DFT results

At the PBEsol level, trigonal AuCrTe2 [P-3m1] shows a density of states within about 0.2 eV of the Fermi level of 0.374 states/eV per atom, a mean Fermi velocity of 5.274 10⁵ m/s, a spin polarisation near the Fermi level of 26.54 % and a largest spin moment on one atom of 3.120 μB.